Calculated properties

## CaCN2 in R-3m, Cu_i
r2SCAN with HSE06 band edges results
remark: further charges may be stable
ZPL (h⁺ capture at q = -1): 3.31 eV
lattice relaxation energy for hole capture by the -1 charge state: 1.01 eV
average vibrational quantum for hole capture by a center of charge -1: 90 meV
Huang–Rhys factor (lower bound) for hole capture in the -1 charge state: 11.3
classical barrier for nonradiative hole capture in charge state -1: 1.29 eV
emission peak energy for radiative hole capture in charge state -1: 2.29 eV

## KCrO2 (10-14) surface in R-3m, O termination above KCr, from the bulk band edges
DFT-HSE06 results
IP: 3.83 eV

## NbWS4 (001) surface in Pm, 2 S termination above NbW
r2SCAN+rVV10 results
mean E_surf: 0.21 J m-2
cleavage energy per unit area: 26.4 meV Å⁻²
directionally averaged mean tensile surface stress f: 0.0 N/m

## hexagonal GaS, v_S
r2SCAN+rVV10 with HSE06 band edges results
charge-state transition level (0/1-) referenced to the VBM: 1.64 eV
charge-state transition level (0/1-) under the CBM: 0.76 eV
charge-state transition level (1-/2-) referenced to the VBM: 2.06 eV
charge-state transition level (1-/2-) under the CBM: 0.33 eV